First-principles data

SnSb2Te4 in R-3m, Bi at the Sn position, 1 in 4 | rev-vdW-DF2 | energy of substitution: 0.6 eV
Y4IrIn in F-43m, Ru at the Ir position, 1 in 4 | HSE06 | energy of substitution: 1.2 eV
chalcopyrite ZnSiP2 in I-42d, Hg substituting for Zn, 1 in 10 | r2SCAN+rVV10 (remark: doubtful: it includes the strain energy of another functional's geometry) | energy of substitution: 1.2 eV
WMo2S5Te in P3m1, Sb substituting for Te, 1 in 7 | LDA (remark: doubtful: it includes the strain energy of another functional's geometry) | energy of substitution: 0.8 eV
Ta4GaAlC2 in P-6m2, B at the C position, 1 in 8 | MACE-MPA-0 (machine-learned potential) | energy of substitution: 0.3 eV
ordered In0.25Al0.75N in P21, C at the N position (site 1 of 4), 1 in 16 | r2SCAN | energy of substitution: 4.6 eV
CdZn5S4Te2 in P3m1, As substituting for S (site 4 of 4), 1 in 16 | PET-OMAD-S (machine-learned potential) | energy of substitution: 2.1 eV
Ti2TaZn6 in P6/mmm, Au substituting for Zn, 1 in 18 | SevenNet-l3i5 (machine-learned potential) | energy of substitution: -0.2 eV
Hf3ZrS5Se3 in P3m1, Bi substituting for Hf (site 2 of 3), 1 in 9 | rVV10 | energy of substitution: 4.5 eV
MgV2O4 in I41/amd, Al at the Mg position, 1 in 4 | MS-B86bl (remark: not the ground state; doubtful: it includes the strain energy of another functional's geometry) | energy of substitution: -0.2 eV
Sr2CaSnTe4 in P2/m, Bi at the Sn position, 1 in 4 | vdW-DF (remark: doubtful: it includes the strain energy of another functional's geometry) | energy of substitution: 1.5 eV
Cu3AsSSe3 in Cm, Ge substituting for As, 1 in 4 | PBEsol | energy of substitution: -1.0 eV
monoclinic indium germanate, Ta at the Ge position, 1 in 8 | r2SCAN | energy of substitution: -2.9 eV
CsSiP2O7F in P21, Ge substituting for P (site 2 of 2), 1 in 8 | r2SCAN+D3(BJ) | energy of substitution: 5.1 eV
La2Pt3As in Fmmm, Zn at the As position, 1 in 6 | HSE06 | energy of substitution: 1.6 eV
VWSi4 in P4/mmm, Ga substituting for Si (next to 5 Si, 1 V and 4 W), 1 in 16 | r2SCAN | energy of substitution: 0.9 eV
PdAl2 in Pnma, Ga substituting for Al (10-fold site), 1 in 16 | MS-B86bl (remark: doubtful: it includes the strain energy of another functional's geometry) | energy of substitution: 0.2 eV
Sr2Cu2SSeF2 in P4mm, Mg at the Cu position, 1 in 8 | PBEsol | energy of substitution: 0.3 eV
RbI3 (rubidium triiodide) in Pnma, Cs at the Rb position, 1 in 8 | PBEsol | energy of substitution: -0.2 eV
Cu4In3Sn in Pmm2, Pb at the In position (site 2 of 3), 1 in 12 | HSE06 (remark: doubtful: it includes the strain energy of another functional's geometry) | energy of substitution: 0.2 eV
HfS2 in I41/amd, As substituting for S, 1 in 16 | PET-OMat-S (machine-learned potential) | energy of substitution: 2.7 eV
scheelite-type lanthanum arsenate, Sb at the As position, 1 in 10 | r2SCAN (remark: doubtful: the cell isn't fully relaxed) | energy of substitution: 0.6 eV
Rh2PtIn in P4/mmm, Zn at the In position, 1 in 8 | r2SCAN | energy of substitution: 0.3 eV
reidite (zirconium silicate), In at the Si position, 1 in 10 | r2SCAN | energy of substitution: 6.6 eV